First-principles data

r2SCAN+rVV10 predicts that La2FeTe4 (#55) has a density of 6.21 g/cm3, an energy above the convex hull of competing phases of 190 meV/atom and a cohesive energy per atom of 4.56 eV/atom.